First-principles data

## rhombohedral CuAuSbTe (R-3m, No. 166)
r²SCAN results
real part of the relative permittivity at 633 nm: -12
optical dielectric constant (imaginary part, 633 nm): 12

## orthorhombic TaNb12Au3 (Pmmm, No. 47)
r²SCAN results
real part of the relative permittivity at 633 nm: -8.6
optical dielectric constant (imaginary part, 633 nm): 31

## tetragonal SrCa14Mg (P4/mmm, No. 123)
r²SCAN results
real part of the relative permittivity at 633 nm: -9.7
optical dielectric constant (imaginary part, 633 nm): 4.1

## tetragonal Sc4TiRh5 (P4/mmm, No. 123)
r²SCAN results
real part of the relative permittivity at 633 nm: -3.3
optical dielectric constant (imaginary part, 633 nm): 12

## Ni2TiAl (Fm-3m)
r²SCAN results
real part of the relative permittivity at 633 nm: 9.8
optical dielectric constant (imaginary part, 633 nm): 15

## Sr2Pd3AuAl4 (P-4m2)
r²SCAN results
real part of the relative permittivity at 633 nm: -14
optical dielectric constant (imaginary part, 633 nm): 12

## tetragonal Zr4ZnGa (P4/mcc, No. 124)
r²SCAN results
real part of the relative permittivity at 633 nm: 0.34
optical dielectric constant (imaginary part, 633 nm): 21

## La2YInN (P4/mmm)
r2SCAN+rVV10 results
real part of the relative permittivity at 633 nm: -1.5
optical dielectric constant (imaginary part, 633 nm): 17

## orthorhombic PtRh2Te2 (Ibam, No. 72)
r²SCAN results
real part of the relative permittivity at 633 nm: 0.43
optical dielectric constant (imaginary part, 633 nm): 23

## rhombohedral AgInSn2 (R3m, No. 160)
r²SCAN results
real part of the relative permittivity at 633 nm: -19
optical dielectric constant (imaginary part, 633 nm): 18

## SrPtSbO6 (P312)
r²SCAN results
real part of the relative permittivity at 633 nm: 3.1
optical dielectric constant (imaginary part, 633 nm): 1.1

## tetragonal Nb8PdGe2Sb4 (I-42m, No. 121)
r²SCAN results
real part of the relative permittivity at 633 nm: 1.8
optical dielectric constant (imaginary part, 633 nm): 23

## tetragonal Ta4WMo5 (P4/mmm, No. 123)
r²SCAN results
real part of the relative permittivity at 633 nm: -3.3
optical dielectric constant (imaginary part, 633 nm): 18

## tetragonal Sc3Pd2In (P4/mmm, No. 123)
r²SCAN results
real part of the relative permittivity at 633 nm: -3.1
optical dielectric constant (imaginary part, 633 nm): 13

## tetragonal CeTcPH (P4/nmm, No. 129)
r²SCAN results
real part of the relative permittivity at 633 nm: 1.9
optical dielectric constant (imaginary part, 633 nm): 15

## hexagonal YPd2Ga (P63/mmc, No. 194)
r²SCAN results
real part of the relative permittivity at 633 nm: -7.2
optical dielectric constant (imaginary part, 633 nm): 9.1